First-principles data

Calculations on the reaction Te (adatom) + Ge (top layer) → Te (top layer) + Ge (adatom) (incorporation of an adatom) on clean Si(001)-2×1, with its top layer of Ge (simulation box cross-sectional area: 2.36 nm2) with r2SCAN+rVV10 yield a mean length of the Te atom's bonds to the host (as an adatom) of 2.60 Å.